Formula; Case; Theory; Remark; Bader charge of N (ground state) [e]; Bader charge of N (with the core hole, counting its charge) [e]; Adsorbate's gain of Bader electrons with the core hole (which overstates the charge transfer)
amorphous Si3N4 surface with 4.3 NH2 and 4.3 NH groups per nm²; "N atom (bonded to 2 H and N, and to Si of the surface; donating an H bond to N) of intact adsorbed N2H4, θ = 0.86 nm⁻²"; r²SCAN on r²SCAN+rVV10 geometries; "one small patch, and a learned potential made the glass; the surface is metastable, as it has a lower form"; -0.98; -1.07; 0.22
α-quartz SiO2(0001) surface at a geminal hydroxyl coverage of 9.7 nm⁻²; "N atom (in C12H31N4W; bonded to C and W; N-C 1.43 Å, N-W 1.76 Å) of reacted W(NtBu)2(NMe2)2 (turned into C12H31N4W (with H from the slab, on O)), θ = 0.70 nm⁻²"; r²SCAN on r²SCAN+rVV10 geometries; other products may be lower; -1.22; -1.11; 0.12